DFT results

Within r2SCAN ΔSCF on r2SCAN+rVV10 geometries, a Ta atom (in C12H29N3Ta; bonded to 3 N, and to Si of the surface) of reacted Ta(NtBu)(NEt2)3 (split into C12H29N3Ta (on Si) and C4H10N (on Si)) on clean Si(100)-p(2×2) with buckled dimers (areal coverage of 0.42 per square nanometer) (remark: its lab check passed, but had no case like this; its calibration, in a metal, may not carry over; other products may be lower; less sure, as electrons probably drifted into a level that the hole pulls down; less sure for a transition metal in a compound) is found to have a core-level Ta 4f7/2 binding energy (from the vacuum level of the adsorbate-free surface, calibrated to one measured line) of 29.54 eV.

The reaction Hf* + 4 F* + 2 pyridine(g) → Hf vacancy + HfF4(py)2(g) (py = pyridine) at a top Hf atom (originally bonded to 6 F) on amorphous HfOF2 (1.39 nm² cell) was studied in ωB97M-V//r2SCAN+rVV10 (remark: not checked against measurements; one site of one small amorphous model), where its overall reaction energy per atom removed equals 0.77 eV.

Within HSE, Co substituting for Zn in wurtzite ZnO (space group P63mc, No. 186) (neutral charge state, spin magnetic moment 3 μB) is found to have a distance from Co to O (the 3 nearest O) of 1.98 Å, a stretching force constant between Co and O (the 3 nearest O) of 6.0 eV/Å², a distance from Co to O (the 4th nearest O) of 2.00 Å and a stretching force constant between Co and O (the 4th nearest O) of 5.7 eV/Å².

In diffusing by the vacancy mechanism in orthorhombic MoN (space group Pnma, No. 62) (on the Mo site, paired with a V_Mo, axes b < c < a) was studied in RPBE on r2SCAN geometries (remark: not checked against measurements; the perfect host can distort, which makes this less sure; a structure wasn't relaxed in its final electronic state), where its solute-vacancy binding energy (positive if they attract) equals 0.91 eV.

a short-circuited capacitor of tetragonal P4mm PbTiO3(001) with Ru-terminated RuAl(001) electrodes (16 cation planes thick, ending in TiO2 below and PbO above, CsCl-type RuAl strained to fit the film, abrupt single-domain model, at the bottom electrode) was studied in r2SCAN+rVV10 (remark: this method missed its lab check; the electrode is strained by up to 8.0%; carriers spilled into the film in r2SCAN+rVV10, so barriers and fields reflect a pinned band edge, not the interface; includes any change in the interface's bonding), where its change in the electron barrier on polarization switching (pointing away from the electrode minus toward it) equals 1.02 eV and its effective screening length equals 0.053 Å.

W on Hf's site near the interface of amorphous HfO2 on monolayer WS2 (2.8 Å into the amorphous HfO2 from interface 1, at a site bonded to 6 O) was studied in HSE06+D3(BJ) (remark: one site in one model; not converged with the cell's size; this method missed its lab check), where its transition level above valence band of monolayer WS2 (+2/+1) equals 1.96 eV, its transition level below conduction band of monolayer WS2 (+2/+1) equals 0.10 eV, its transition level above valence band of amorphous HfO2 (+2/+1) equals 3.24 eV and its transition level below conduction band of amorphous HfO2 (+2/+1) equals 2.31 eV.

The W-H pair (W_Hf–H_i) in monoclinic HfO2 (space group P21/c, No. 14) (M_tot = 0 μ_B at q = +3, M_tot = 1 μ_B at q = +2) was studied in HSE (remark: the pair isn't bound at some charges), where its transition level above valence band (+3/+2) equals 2.62 eV and its transition level below conduction band (+3/+2) equals 3.10 eV.

Within r²SCAN, an O atom (bonded to 1 Ga and 3 Zn; 3.35 Å from the defect) at an O vacancy (charge +2; the missing O was bonded to 1 In and 2 Ga; nearest metals Ga at 1.7 Å, In at 2.4 Å, Ga at 2.9 Å, Ga at 3.0 Å and In at 3.4 Å) in non-crystalline In–Ga–Zn oxide with [In]:[Ga]:[Zn] = 3:2:1 (remark: such values missed their lab check; a learned potential made the glass; includes a lasting rearrangement of the glass) is found to have a quadrupole coupling C_Q of ¹⁷O of 3.80 MHz and a field-gradient asymmetry η of 0.45.

Within r2SCAN+rVV10, the clean ZrN(100) surface after uptake of 28.6 O atoms/nm² (in-plane supercell area: 0.84 nm2) (remark: a rebuilt layer, which a real surface needn't reach; its electronic state is in doubt; the slab may be too thin) is found to have a number of broken back bonds in the cell of 76.

Within r2SCAN+rVV10//rev-vdW-DF2, SiCl(ads) on Rh(100) (periodic surface cell of 1.16 square nanometres) (remark: a forced packing, past saturation) is found to have a mean formation energy per adsorbate (12.0 per nm², against SiH4(g), HCl(g) and H2(g)) of -2.67 eV and a mean formation energy per adsorbate (13.8 per nm², against SiH4(g), HCl(g) and H2(g)) of -1.95 eV.

Within r2SCAN on r2SCAN+rVV10 geometries, an isolated TiO2(101) slab of 4 cation layers cleaved from bulk anatase (I41/amd) (2×1 supercell of 39 Å², on each face 1 O sites each replaced by 2 Cl) (remark: not checked against measurements; these methods wrongly put other TiO2 phases below rutile) is found to have an energy relative to the bulk rutile (P42/mnm) phase and free HCl and H2O at 0 K of 53.8 meV per cation and an energy of the crystal that it was cut from relative to the bulk rutile (P42/mnm) phase of -42.5 meV per cation.

a 2-atom Nb cluster on bare MgO(100) (lowest form found, unreacted with the surface) was studied in GGA-PBEsol (remark: the same calculation in r2SCAN+rVV10 missed its lab check; a cluster changed between flat and heaped in this method; the heaped form may be barely stable, or a saddle), where its binding energy per atom against isolated adatoms (positive if bound) equals 2.29 eV, its energy to detach one atom as an isolated adatom equals 4.58 eV and its energy per atom relative to the bulk metal equals 3.68 eV.